Compound	Space group	Functional	Calculated least direct gap [eV]
LaCuSiS4	I-4	HSE06	1.67